tetragonal NbSn2(101) slab in I4/mcm, No. 140, thickness t = 4.3 Å by LDA => average DOS within approximately ±0.2 eV of the Fermi level 0.741 states/eV per atom
rhombohedral TaSSe in R3m, No. 160, 2D sheet, 4-layer stack by r2SCAN+rVV10 => average DOS within approximately ±0.2 eV of the Fermi level 0.756 states/eV per atom
TiNbMo4Ru2 in R-3m by HSE12s => average DOS within approximately ±0.2 eV of the Fermi level 0.784 states/eV per atom
CaNi4Sb2 in P42/mnm, (100) surface, 11.3 Å film by LDA => average DOS within approximately ±0.2 eV of the Fermi level 0.887 states/eV per atom
Sc4Rh2CuZn in R-3m, (10-10) surface, 3.9 Å film by SG4 => average DOS within approximately ±0.2 eV of the Fermi level 0.916 states/eV per atom
tetragonal Ag2Cu3(100) slab in P4/mmm, No. 123, thickness t = 4.2 Å by PBEsol => average DOS within approximately ±0.2 eV of the Fermi level 0.302 states/eV per atom
rhombohedral CoCuAl3(11-20) slab in R3m, No. 160, thickness t = 8.2 Å by PBEsol => average DOS within approximately ±0.2 eV of the Fermi level 0.641 states/eV per atom, spin polarization ratio near the Fermi energy -35.66 %, largest local magnetic moment (spin contribution) 1.473 Bohr magnetons
monoclinic RuTlOCl4 in C2/m, No. 12 by HSE06 => average DOS within approximately ±0.2 eV of the Fermi level 0.276 states/eV per atom
tetragonal YRhNiB2C(100) slab in I-4m2, No. 119, thickness t = 5.4 Å by TM => average DOS within approximately ±0.2 eV of the Fermi level 0.427 states/eV per atom
cubic AuAgSb(110) slab in F-43m, No. 216, thickness t = 4.5 Å by r2SCAN+SOC => average DOS within approximately ±0.2 eV of the Fermi level 0.505 states/eV per atom
orthorhombic Mg2ZnSi in Amm2, No. 38 by PBEsol => average DOS within approximately ±0.2 eV of the Fermi level 0.284 states/eV per atom, mean Fermi velocity ⟨vF⟩ 8.779 10⁵ m/s, G_VRH 32.92 GPa, Hill Young's modulus EH 83.29 GPa, Poisson's ratio (Hill) 0.265, aggregate compressional wave velocity VP 5.685 km/s
Ir2Rh in I4/mmm by rSCAN => average DOS within approximately ±0.2 eV of the Fermi level 0.977 states/eV per atom, mean Fermi velocity ⟨vF⟩ 6.304 10⁵ m/s
ordered Zr0.5Ti0.5Pd, (110) slab, thickness: approx. 13 Å, indexing: ordered cell, substitution: Ni for outermost Pd by PBEsol => average DOS within approximately ±0.2 eV of the Fermi level 1.002 states/eV per atom
NiCuS4 in C2/c, sheet, 1 layer by r2SCAN+rVV10 (remark: doubtful: the average over energy may be far from the value at the Fermi level itself, and can even change the other way) => average DOS within approximately ±0.2 eV of the Fermi level 0.511 states/eV per atom
ZrPtGe in Pnma, (010) surface, 5.9 Å film by PBEsol => average DOS within approximately ±0.2 eV of the Fermi level 0.821 states/eV per atom
triclinic PdGaF6 in P-1, No. 2 by r2SCAN => average DOS within approximately ±0.2 eV of the Fermi level 0.603 states/eV per atom
orthorhombic BaPtAl2 in Cmcm, No. 63 by r2SCAN => average DOS within approximately ±0.2 eV of the Fermi level 0.520 states/eV per atom
tetragonal Ag7Cu3 in P4/mmm, No. 123 by HISS => average DOS within approximately ±0.2 eV of the Fermi level 0.224 states/eV per atom
tetragonal NiBi4(100) slab in P4/nbm, No. 125, thickness t = 9.7 Å by PBEsol => average DOS within approximately ±0.2 eV of the Fermi level 0.566 states/eV per atom
tetragonal ScHf4Rh5(110) slab in P4/mmm, No. 123, thickness t = 9.2 Å by HSE06 => average DOS within approximately ±0.2 eV of the Fermi level 0.405 states/eV per atom
AuZn4Ga in P4/mmm, (110) surface, 7.3 Å film by HISS (remark: doubtful) => average DOS within approximately ±0.2 eV of the Fermi level 0.199 states/eV per atom
tetragonal MoP (molybdenum monophosphide) in I41md, No. 109, (110) slab, thickness t = 7.9 Å by BEEF-vdW => average DOS within approximately ±0.2 eV of the Fermi level 0.852 states/eV per atom
tetragonal V5W2Cr(100) slab in I4/mmm, No. 139, thickness t = 8.5 Å by PBEsol => average DOS within approximately ±0.2 eV of the Fermi level 1.142 states/eV per atom
cubic Mg2Sc6O(111) slab in Fm-3m, No. 225, thickness t = 15.6 Å by PBEsol => average DOS within approximately ±0.2 eV of the Fermi level 1.111 states/eV per atom